DFT results

Ta3PdAu2 (space group P4/mmm) by MACE-MPA-0 (machine-learned potential) → G$_{VRH}$ 69.92 GPa, isotropic Young's modulus in the Voigt–Reuss–Hill (VRH) scheme 189.1 GPa, elastic stiffness constant C$_{11}$ 307.3 GPa, elastic stiffness constant C$_{12}$ 166.4 GPa, elastic stiffness constant C$_{13}$ 169.6 GPa, elastic stiffness constant C$_{33}$ 293.5 GPa
Pb1 Pt3 Sb1 Zn1 (space group #1) by PBEsol → density of states within about 0.4 eV of the Fermi energy 0.368 states/eV per atom, energy per atom referenced to the Amm2 atomic arrangement -6.246 meV/atom
tetragonal ordered W$_{0.5}$Mo$_{0.5}$Ni (space group P4/mmm, tetragonal) by LDA → heat of formation 0.00 eV per atom
tetragonal Sc$_6$AlN$_7$ (space group I4/mmm, tetragonal) by PET-OMat-S (machine-learned potential) → lowest Γ-point phonon frequency excluding acoustic modes (imaginary reported as negative) -131.9 cm^-1
monoclinic C$_7$H$_4$Cl$_2$O (space group P2$_1$, monoclinic), +3% (001) biaxial strain, out-of-plane dimension fixed by HISS → calculated E$_g$ 4.29 eV
monoclinic NbMn$_2$O$_6$ (space group C2/m, monoclinic) by rVV10 → magnetization M 0.57 Bohr magnetons per atom
hexagonal BiSF (space group P6$_3$mc, hexagonal), in the BiSeF lattice by rev-vdW-DF2 → directionally averaged hole effective mass (harmonic mean) 0.849 mₑ, G$_{VRH}$ 9.83 GPa, isotropic Young's modulus in the Voigt–Reuss–Hill (VRH) scheme 24.80 GPa, elastic stiffness constant C$_{11}$ 82.51 GPa, elastic stiffness constant C$_{12}$ 24.54 GPa
tetragonal Ti$_3$Ru$_2$Ir (space group I4/mmm, tetragonal), ε$_{biax}$ = +2.4% in the (001) plane by PBEsol → density of states within about 0.4 eV of the Fermi energy 0.871 states/eV per atom, E$_{strained}$ − E$_{unstrained}$ 17.94 meV/atom, mean in-plane normal stress in the tension-positive convention 8.808 GPa
orthorhombic Ni$_5$Cu$_2$Au$_2$ (space group Immm, orthorhombic) by PBEsol → density of states within about 0.2 eV of the Fermi energy 1.367 states/eV per atom, spin polarization near the Fermi level -59.63 %, highest spin magnetic moment among all atomic sites 0.370 μB
CuSbF6 (space group Fm-3m) by r2SCAN (remark: doubtful) → density of states within about 0.2 eV of the Fermi energy 0.292 states/eV per atom
monoclinic Pb$_3$Se$_4$ (space group C2/m, monoclinic) by PBEsol → density of states within about 0.2 eV of the Fermi energy 0.506 states/eV per atom
monoclinic SnPtSe$_4$ (space group C2/m, monoclinic) by r2SCAN+rVV10 → cell length b 3.780 Å, unit-cell parameter c 6.517 Å, volumetric mass density 7.309 g/cm^3, mean nearest-neighbour distance 2.552 Å, lattice parameter β (conventional cell) 100.8 deg